Calculated properties

compound  system  theory  remark  isotropic N-14 hyperfine coupling of the atom with the most spin (charge state +1) [MHz]
O_i near the SiO<sub>2</sub>/GaN(1-100) interface  interface 1, 0.7 Å inside the a-SiO<sub>2</sub>, the +2 charge state binding to 2 Ga and 1 Si, the -2 state to 1 Ga and 1 Si  hybrid DFT (HSE06)  one site in one model; the defect moves or rebonds away from this site; this method missed its lab check  38.1
O_i near the Al<sub>2</sub>O<sub>3</sub>/GaN(0001) interface  2.2 Å into the GaN from interface 1, the Ga face, (0001), of GaN against Al2O3, bonded to 4 Ga at charge +2, bonded to 3 Ga at charge -2  hybrid DFT (HSE06)  one site in one model; the defect moves or rebonds away from this site; its depth differs with its charge; this method missed its lab check  38.0